First-principles data

Within rSCAN, Zr3N2 [R-3c] is found to have an average DOS within approximately ±0.4 eV of the Fermi level of 0.473 states/eV per atom.
Within vdW-DF2, rhombohedral PtTe [No. 166] is found to have an average DOS within approximately ±0.4 eV of the Fermi level of 0.465 states/eV per atom.
Within r2SCAN+D3(BJ), orthorhombic Nb4Ti5 [No. 69] is found to have an average DOS within approximately ±0.4 eV of the Fermi level of 1.540 states/eV per atom.
Within LDA, neutral Pt on the In site (3-fold site) in tetragonal BaIn5Pt [No. 123] (calculated in a cell of 28 atoms) is found to have an average DOS within approximately ±0.4 eV of the Fermi level of 0.419 states/eV per atom.